DFT results

At the DFT (PBEsol) level, ordered Hf0.5Zr0.5SiO4 [I-4, tetragonal] (uniaxial [001] strain of +2%) shows an average electron effective mass of 6.56 mₑ.